formula	symmetry	method	magnetic moment [μ_B/atom]
NbVN2	P-6m2	r²SCAN	0.00